Computed values

formula  symmetry  system  functional  surface energy [J/m²]
orthorhombic SnSiO₄  C222₁, no. 20  (110) face, 5.1 Å thick layer  DFT-r2SCAN  0.46